According to scalar-relativistic Hartree-Fock, a two-atom system of uncharged Ar and Ca in free space (lowest-energy electronic solution found, vs. two non-interacting atoms) (remark: not checked against measurements) has an interatomic potential at 1.1 Å of 71.46 eV, an interatomic potential at 1.2 Å of 52.51 eV, an interatomic potential at 1.3 Å of 38.34 eV, an interatomic potential at 1.4 Å of 28.10 eV, an interatomic potential at 1.5 Å of 20.51 eV and an interatomic potential at 1.6 Å of 14.86 eV. At the HSE06 on r²SCAN geometries level, an In atom (bonded to 6 O; 2.61 Å from the defect) at interstitial H (charge -1; as a hydroxyl; nearest metals Zn at 2.4 Å, In at 2.6 Å, In at 2.8 Å, In at 2.9 Å and In at 3.1 Å) in amorphous In-Ga-Zn-O (In:Ga:Zn = 5:1:6) (remark: such values missed their lab check, which had only other elements; a learned potential made the glass; metals trap two of the electrons, and in HSE06 such forms are almost never as stable as charge +1; includes a lasting rearrangement of the glass) shows a quadrupole coupling constant C_Q of ¹¹⁵In of -271 MHz. According to r²SCAN on r²SCAN+rVV10 geometries, P-doped 2H-WS₂ (P63/mmc) with 1.56% of S sites substituted (5.7×10²⁰ cm⁻³) (ordered uncharged dopants in a bulk layered crystal, r2SCAN+rVV10-optimized lattice of the undoped material, spin-orbit effects ignored) (remark: the same calculation in HSE06 missed its lab check) has a free-hole optical mass m_opt of 0.811 m_e and a Drude plasma frequency of 0.989 eV. At the PBE0-D3(BJ) level, the gas-phase reaction As(OMe)3 + H2O → As(OH)(OMe)2 + MeOH shows a magnitude of the imaginary vibrational frequency at the first-order saddle point of 124 1/cm, a d_TS(O-H), breaking bond of 1.561 Å, a d_TS(As-O), breaking bond of 2.138 Å, a R_TS(O-H) for bond formation of 1.008 Å and a R_TS(As-O) for bond formation of 2.065 Å. According to a collision-limit estimate on ωB97M-V//PBE0-D3(BJ), the gas-phase reaction Ga(tfac)3 → Ga(tfac)2 + tfac (tfac: trifluoroacetylacetonato) (remark: not checked against measurements) has an upper bound on log10(k∞/s⁻¹) at 200 °C of -23.5, an upper bound on log10(k∞/s⁻¹) at 300 °C of -15.6 and an upper bound on log10(k∞/s⁻¹) at 400 °C of -10.1. According to r²SCAN+rVV10, one CO2 molecule in a-Si₄O₅N₂ (at rest in the lowest-energy site of one cell, centered 2.58 Å from the nearest atom of the pristine glass, shortest contact C–O 2.68 Å) (remark: a learned potential made the glass; for the intact gas, which may also react with the glass) has a 7th highest harmonic frequency of the guest (host atoms fixed) of 140 1/cm, a 8th highest harmonic frequency of the guest (host atoms fixed) of 100 1/cm and a 9th highest harmonic frequency of the guest (host atoms fixed) of 90 1/cm. According to TASK, an N dangling bond bonded to three Ga in the HfO₂/GaN(0001) interfacial region (1.2 Å inside GaN from interface 2, HfO₂/GaN on the (0001̄) N face) (remark: one site in one model; shallow levels aren't counted) has a stable charge state q at E_F = E_V (GaN) of 0.00 e and a stable charge q at the GaN conduction-band edge Fermi level position of -1 e. According to r2SCAN, an O atom (neighbours In at 2.11 Å (which has 5 O), In at 2.14 Å (6 O), In at 2.18 Å (6 O), In at 2.31 Å (4 O); 2.59 Å from the defect) at an O vacancy (charge 0; the missing O was bonded to 4 In; nearest metals In at 1.9 Å, In at 2.0 Å, In at 2.6 Å, In at 2.6 Å and In at 3.6 Å) in amorphous In-Ga-Zn-O (In:Ga:Zn = 3:1:1) (remark: such values missed their lab check; a learned potential made the glass) has a ¹⁷O quadrupole coupling constant (C_Q) of -2.11 MHz and a quadrupolar asymmetry of 0.71.